{"compound": "Si(CN2)2 (silicon dicarbodiimide)", "space_group": "Pn-3m", "system": "hydrogen interstitial defect (H_i)", "method": "r2SCAN with HSE06 band edges", "remark": "The perfect crystal gains by a distortion that a defect or a carrier set off in another calculation, so it is probably unstable at 0 K, and these numbers are for the undistorted form", "zero phonon line (electron capture at charge 0) [eV]": 2.93, "relaxation energy (electron capture at charge 0) [eV]": 2.54}
{"compound": "GaAl3N4", "space_group": "Pm", "system": "silicon replacing aluminum (Si_Al), at (1.0, 0.5, 0.5) on the 1b Wyckoff position", "method": "hybrid DFT (HSE06)", "transition level above valence band (+1/0) [eV]": 4.88, "transition level below conduction band (+1/0) [eV]": 0.05}
{"compound": "HfS2.25Se0.75", "space_group": "P21/m", "system": "random-alloy phase", "method": "r2SCAN+rVV10", "mixing energy [meV/atom]": 8.1, "interaction parameter [eV per shared site]": 0.058, "density [g/cm³]": 6.03, "volume above Vegard's law [%]": 0.6}
{"compound": "Sn5W8O22", "space_group": "P63/m", "system": "F on O's site, site 2a at 0 0 0.25, in the growth that favours it most", "method": "r2SCAN with HSE06 band edges", "remark": "further charges may be stable", "formation energy with Fermi level at valence band top (charge +1) [eV]": -1.37}
{"compound": "NaS2 (sodium tetrasulfide)", "space_group": "I-42d", "system": "bromine replacing sulfur (Br_S), Wyck. 16e, frac. coords 0.03 0.25 0.3, defect's lowest-energy growth limit", "method": "r2SCAN with HSE06 band edges", "formation energy with Fermi level in mid gap [eV]": 0.65}
{"compound": "(001) Cd2SnSiAs4 surface", "space_group": "I-4", "system": "top layer half a layer of As, then CdSi, from the bulk band edges", "method": "r2SCAN+rVV10", "ionization energy [eV]": 5.38}
{"compound": "(10-11) LiMg2RuH7 surface", "space_group": "P63/mmc", "system": "top layer MgH3 (out of LiMgH3), then H (out of MgH2), Ru, MgH (out of MgH2) and LiMgH3, from the bulk band edges", "method": "hybrid DFT (HSE06)", "electron affinity [eV]": 1.81}
{"compound": "Si2SeS3", "space_group": "Cm", "system": "missing selenium atom (v_Se)", "method": "hybrid DFT (HSE06)", "transition level above valence band (0/-1) [eV]": 3.34, "transition level below conduction band (0/-1) [eV]": 0.15}
{"compound": "fluorite calcium fluoride", "system": "missing fluorine atom adjacent to yttrium replacing calcium (v_F–Y_Ca)", "method": "hybrid DFT (HSE06)", "remark": "the host may rearrange around Y_Ca(-1)", "binding energy (positive if they attract) (Fermi level at the conduction band's bottom) [eV]": -0.04}
{"compound": "4H-silicon carbide", "system": "carbon self-interstitial adjacent to boron replacing carbon (C_i–B_C)", "method": "hybrid DFT (HSE06)", "remark": "B_C–C_i(+2) has rearranged away from the named sites", "binding energy (positive if they attract) (B_C(0) + C_i(+2) → B_C–C_i(+2)) [eV]": 4.39}
{"compound": "bixbyite indium oxide", "system": "magnesium replacing indium (Mg_In), Wyckoff position 24d at (0.28, 0, 0.25), chemical potential limit that minimizes the defect formation energy", "method": "r2SCAN with HSE06 band edges", "formation energy with Fermi level at valence band top (charge -1) [eV]": 2.91}
{"compound": "zinc-blende gallium arsenide", "system": "iodine replacing arsenic (I_As)", "method": "DD-RSH-CAM", "transition level above valence band (+2/+1) [eV]": 1.51, "transition level below conduction band (+2/+1) [eV]": 0.02, "transition level below conduction band (+1/0) [eV]": 0.00}